DFT results

Formula  Space group  System  Method  Remark  Φ [eV]
cubic CoAl  Pm-3m  suspended (110)-oriented film, 0.2 nm in thickness,, 1 atomic layer  GGA-PBEsol  this method missed its lab check on elements' work functions  4.65